Simulation summary

According to r²SCAN, a V_Si + 3H complex near the amorphous SiO2/amorphous InGaZnO4 interface (depth in a-SiO2 = 1.8 Å, relative to interface 1) (remark: one site in one model; a metastable level in HSE06; includes a wider rearrangement of the stack; an unsure charge correction; the same calculation in HSE06 missed its lab check) has a thermodynamic charge-state transition energy (0/-1) measured from the valence band top of amorphous InGaZnO4 of 0.49 eV.

According to PBEsol on rescaled r2SCAN geometries, an excess hydrogen atom in a-W64B20N16 (averaged over cells, 50% occupancy of the most stable site in equilibrium with ideal H2 gas) (remark: not checked against measurements; a learned potential made the glass) has a log₁₀(P_gas/1 bar) at T = 25 °C of 0.8, a log₁₀(P_gas/1 bar) at T = 100 °C of 2.0 and a log₁₀(P_gas/1 bar) at T = 400 °C of 4.3.

According to r2SCAN+rVV10, a free-standing (011) film of 8 cation layers cut from polar orthorhombic (Pca21) ZrO2 (polar axis c, with 3 HCl taken up on each face per 38 Å² cell) (remark: not checked against measurements; it may have no barrier to the lower form; sensitive to the arrangement of H; only metastable; the k-mesh can miss a band edge) has an Eea (negatively polarised face) of 4.60 eV.

According to r2SCAN-D4//ωB97X-D3(BJ), the product complex of the gas-phase abstraction Ru(cod)(CO)3 + O → Ru(cyclo[CH2CH2CHCHCH2CHCHCH])(CO)3 + OH (triplet; cod: 1,5-cyclooctadiene) (remark: not checked against measurements) has an enthalpy change from the free reactants at 298 K of -239.1 kJ mol⁻¹.

According to GGA-PBEsol, the band of the Si-O stretch of OH bonded to Si (mixed with the bend of OH bonded to Si; the highest in wavenumber of 3 such; one mode per cell) at the reacting site after the step O-SiHCl2* + H2O → O-SiHCl(OH)* + HCl (earlier: SiHCl3 binds at O-H and loses Cl as HCl) on amorphous SiO2 with 4.1 OH/nm² (A_cell = 1.5 nm²) (remark: one small patch, and a learned potential made the glass; the product may have lower forms) has an average length of the stretching bonds of 1.618 Å.

According to rev-vdW-DF2//r2SCAN+rVV10, the removal of one surface atom as Ru(g) on initially clean Ru(10-10) after adsorption of 4.4 Cl atoms per nm² (A = 0.92 nm² per surface cell) (remark: not checked against measurements; an upper bound; its electronic state is in doubt; r2SCAN+rVV10's magnetism here may be an artefact) has an E_removal (easiest site found, any ligands from the surface) of 8.26 eV.

At the level of a collision-limit estimate on PBE0-D3(BJ), the gas-phase reaction MgCp(SiMe3) → MgCp + SiMe3 (remark: not checked against measurements) shows an upper bound on log10(k∞/s⁻¹) at 400 °C of 0.0.

According to rev-vdW-DF2, an ordered monolayer of the thiol C6H6S (R-SH → RS* + ½ H2, R = phenyl) on adsorbate-free Pd(111) surface (4.36 molecules/nm², 2 per cell) (remark: this kind of calculation missed its lab check; r2SCAN+rVV10's magnetism here may be an artefact; such changes were mostly too negative) has a coating-induced work function change of -1.87 eV.

At the transition-state theory on RPBE with r2SCAN+rVV10's prefactor level, one adsorbed cobalt atom at a step with a triangular microfacet (B type) on the (111) surface of gold (remark: the same calculation in r2SCAN+rVV10 missed its lab check on barriers) shows a k_hop,down per path (T = 25 °C) of 420000 s⁻¹, a k_hop,down per path (T = 100 °C) of 1e+07 s⁻¹, a k_hop,down per path (T = 250 °C) of 3.8e+08 s⁻¹ and a k_hop,down per path (T = 400 °C) of 2.8e+09 s⁻¹.

At the ωB97M-V/SMD//B3LYP-D4 with no outer waters level, the water-solvated [Te(H3SiO4)(OH)3] complex (seesaw, singlet, ligand bound by 1 O, protonated at O ×3; ligand, in any protonation state: silicate) shows a WBI between Te and the ligand's donor O of 0.47, a WBI_min(Te–OH) of 0.62 and a largest Wiberg index between tellurium and any coordinated OH⁻ of 0.76.

At the one-shot HSE06 on r2SCAN+rVV10 orbitals and geometries level, a free-standing (001) slab of monoclinic (P21/c) Hf0.5Zr0.5O2 with 6 cation layers (Hf and Zr in alternate planes, 2×1 cell, bare, doped with 1 N for O and 1 F for O per 53 Å² cell, dopants in the outermost cation layer at the face with the lower vacuum level before doping) (remark: the same calculation in r2SCAN+rVV10 missed its lab check) shows an energy of segregation from the center of the slab (negative if exothermic) of -0.990 eV per N.

At the HSE06 ΔSCF on r2SCAN geometries level, an O atom (neighbours Ga at 1.85 Å (which has 4 O), Zn at 1.87 Å (3 O), Zn at 1.96 Å (4 O); 2.86 Å from the defect) at an O vacancy holding one H (charge +1; as H on metal; the missing O was bonded to 2 Ga and 1 Zn; nearest metals Ga at 2.1 Å, Zn at 2.4 Å, Ga at 2.5 Å, Ga at 2.6 Å and Zn at 3.2 Å) in amorphous Ga-Zn oxide (Ga:Zn = 2:1) (remark: not checked against measurements; a learned potential made the glass; without the cell's charged background, about 0.2 eV higher per unit of positive charge) shows an O 1s core-level binding energy shift relative to the O average in the defect-free film of 0.02 eV.

At the rev-vdW-DF2 level, the reaction SiH2I2* → SiH2I* + I* on Si-terminated Mo3Si(110) precovered with 5.9 I per nm² (lateral cell area: 1.35 nm²) (remark: this method missed its lab check on clean surfaces' barriers; any barrier to entering the layer is left out; only an estimate, as no saddle converged) shows an ETS relative to the gas-phase reactant of 1.28 eV.

According to PBEsol on HSE06 geometries, an As–Cd defect pair (As_N–Cd_Ga) in α-GaN (charge 0, spin 1/2, about Cs symmetry, nucleus: Ga with 3 N at 1.92 to 1.94 Å and 1 As at 2.27 Å, 2.27 Å from the atom with the most spin, mean of 2 alike) (remark: the isotropic part lacks core polarization) has a Fermi contact term for ⁶⁹Ga of -32.0 MHz and a b(⁶⁹Ga) (axial hf term, A∥ = a + 2b) of 2.21 MHz.

According to LC-ωPBE-D3(BJ)/SMD//B3LYP-D4, the aqueous cleavage of the Sn-O bond of Sn(OH)3-OIn(OH)2(H2O) (a cluster model of an oxide of In, Ga, Zn or Sn, such as IGZO or ITO) by water (3 extra explicit H2O, pure water, hydrolysis reaction) (remark: this method missed its lab check; the change with temperature is unreliable; the metal has fewer neighbors than in many solids, so may react far more easily than its film; the metal may hold too few waters; ωB97M-V's barriers on metals are below measured ones; forms with a further bridge, which can be much lower, were left out) has a base-10 logarithm of the per-bond Eyring rate (s⁻¹) in neat water at 80 °C of 6.1 and a base-10 logarithm of the per-bond Eyring rate (s⁻¹) in neat water at 160 °C of 7.6.

According to HSE, near-interface V_Ga, fully strained (pseudomorphic) Al0.25Ga0.75N on GaN(0001) (GaN (000-1) N-face against Al0.25Ga0.75N, interface 2, 1.6 Å into GaN, site bonded to 4 N) (remark: one site in one model) has a total spin magnetisation in charge state -1 of 2 Bohr magnetons, a d(N–N), shortest across the vacancy in the -1 charge state of 3.46 Å and a maximum on-site spin moment from Hirshfeld partitioning, on N, charge state -1 of 0.74 Bohr magnetons.

At the HSE06 ΔSCF on r2SCAN+rVV10 geometries level, an O atom (bonded to C, and to Si of the surface) of intact adsorbed HCOOH on pristine (0001) facet of β-phase Si3N4 (coverage 0.67 × 10¹⁴ cm⁻²) (remark: not checked against measurements; the surface is metastable, as it has a lower form; at best metastable, as a reacted form is lower) shows an O 1s core-electron binding energy shift (ΔCEBE) relative to O bound to C in an isolated HCOOH molecule of -1.45 eV.

At the dielectric-dependent range-separated hybrid r2SCAN level, interstitial Cl inside the layer in free-standing monolayer ZrNCl (β) (remark: the same atoms are lower as another defect; its charges may be different centres; such values missed their lab check) shows a (+/2+) thermodynamic transition level above the valence band edge of 0.63 eV, a (+/2+) thermodynamic transition level below the conduction band edge of 3.25 eV, a vacuum-aligned ε(+2/+1) of -7.33 eV, a (0/+) thermodynamic transition level above the valence band edge of 2.29 eV, a (0/+) thermodynamic transition level below the conduction band edge of 1.60 eV and a vacuum-aligned ε(+1/0) of -5.68 eV.

At the RPBE level, a Si dangling-bond site (neighbours: two C, one O) near the SiO2-on-3C-SiC(001) interface (0.8 Å into the 3C-SiC from interface 1, total charge 0, reaction: Si• + H2O → Si-OH + H) (remark: one path at one site in one model; the bonds that change differ from those named; not checked against measurements) shows an EIS − E(DB⁰) − E(H2O, gas) of 0.31 eV.

According to HSE, Ga on Si's site next to interstitial Ni in diamond cubic Si [Fd-3m] (net spin 1 μB at charge 0 and 0 μB at charge -1) (remark: such barriers missed their lab check, and real ones can be far lower) has an electron capture barrier Eb (classical, CCD, initial charge state q = 0) of 0.36 eV, a Marcus barrier height for electron trapping at the defect with charge 0 of 0.26 eV and a non-radiative hole-capture barrier by Marcus theory, starting from charge state -1 of 0.74 eV.

According to BEEF-vdW on rev-vdW-DF2 geometries, an ordered monolayer of the amine C18H39N (R-NH2 → RNH2*, R = octadecyl) on bare tetragonal SrTiO3(001), SrO-ended (4.95 molecules/nm², 3 per cell) (remark: this kind of calculation missed its lab check; such changes were mostly too negative) has a work function shift ΔΦ on coating (vacuum-level step, excluding band bending) of -0.54 eV.

At the PBE0-D3(BJ)/SMD//B3LYP-D4 with no outer waters level, the ligand-exchange equilibrium [Ti(C2O4)(OH)2(H2O)2] + C2H2O4 ⇌ [Ti(C2O4)2(H2O)3] + H2O in water (ligand, in any protonation state: oxalate) (remark: not checked against measurements, and ωB97M-V/SMD's mean absolute error on binding constants is 9.3 log units) shows a log K value for the reaction at 25 °C of -1.7.

According to r2SCAN molecular dynamics, one impact of a neutral 25 eV Ar atom on bare Ge(100)-p(2×2) surface with asymmetric dimers (normal-incidence trajectory, lateral offset 1.00 Å from Ge (1.6 Å below top) and 1.57 Å from Ge (3.0 Å below top), T = 0 K, depths from the top host atom (positive into the slab)) (remark: one trajectory, not a mean) has a nearest-neighbor distance of the projectile at t = 41.8 fs of 2.12 Å, a nearest-neighbor distance of the projectile at t = 82.2 fs of 1.79 Å, a nearest-neighbor distance of the projectile at t = 165.6 fs of 2.95 Å, a nearest-neighbor distance of the projectile at t = 228.6 fs of 2.98 Å and a nearest-neighbor distance of the projectile at t = 300.6 fs of 4.22 Å.

According to LDA + Kubo-Greenwood on PBEsol geometries, a random distribution of Cu on the W sublattice of W [Im-3m, No. 229] (defect-to-lattice-site ratio 12.0:100, frozen ions, orientationally averaged) (remark: spin-orbit coupling, which is left out, would probably raise it) has an electrical resistivity in the T → 0 limit of 66.2 μΩ cm and a residual resistivity per unit defect concentration of 5.5 μΩ cm per % of sites.